First-principles data

Formula & Symmetry & Method & Remark & net magnetic moment μ [Bohr magnetons per atom] \\
\hline
TaSeCl & C2/m, #12 & vdW-DF-cx & - & 0.0 \\
Zn$_2$GeSe$_4$ & I$\bar{4}$, #82 & r²SCAN+rVV10 & - & 0.0 \\
Cs8(SH)4(SeH)3F & Pm & r²SCAN+rVV10 & - & 0.0 \\
Ta$_5$Tl$_2$Te$_2$ & I4/mmm, #139 & PBEsol & - & 0.0 \\
ordered In$_{0.5}$Al$_{0.5}$Sb & I$\bar{4}$2d, #122 & HSE06+D3 & - & 0.0 \\
Sc4Zr2Nb4GeC8 & R-3m & r2SCAN & - & 0.0 \\
MgAuAl & F-43m & r2SCAN & - & 0.0 \\
NaGaGe$_2$Se$_6$ & Cc, #9 & r²SCAN+rVV10 & - & 0.0 \\
PbTcO3 & Cmc21 & r2SCAN & - & 0.0 \\
SrLa$_2$WO$_7$ & Cmcm, #63 & HSE06 & - & 0.0 \\
AlNbN$_2$ & P6$_3$mc, #186 & r2SCAN & - & 0.0 \\
Mg$_3$Ga$_4$Al$_2$Te$_{12}$ & P1, #1 & r2SCAN & - & 0.0 \\
TiZnGa$_{14}$As$_{16}$ & R3m, #160 & r2SCAN & - & 0.0 \\
V$_5$ReSi$_2$ & P4$_2$/nnm, #134 & r2SCAN & - & 0.0 \\
NbReSi & P$\bar{6}$2m, #189 & r2SCAN & - & 0.0 \\
Ag$_2$MgBe$_3$Al$_2$Te$_8$ & P1, #1 & r²SCAN+rVV10 & - & 0.0 \\
CuVS$_3$ & Pmn2$_1$, #31 & r2SCAN & - & 0.0 \\
Pb$_2$LaCl$_2$F$_5$ & Cmcm, #63 & r²SCAN+rVV10 & - & 0.0 \\
Li$_7$CaBi & P3m1, #156 & r²SCAN+rVV10 & - & 0.0 \\
Al6AsP5 & P31m & r²SCAN+rVV10 & - & 0.0 \\
Nb$_7$V$_8$AsO$_{32}$ & P1, #1 & HSE06 & the magnetic order is undecided & 0.2 \\
CuNi$_2$CoTe$_8$ & P$\bar{3}$m1, #164 & r²SCAN+rVV10 & - & 0.0 \\
Sr7Mg4Cd13As16 & P-3m1 & r²SCAN+rVV10 & - & 0.0 \\
Zn$_{16}$PbGe$_{15}$Sb$_{32}$ & P$\bar{4}$, #81 & HSEsol & - & 0.0 \\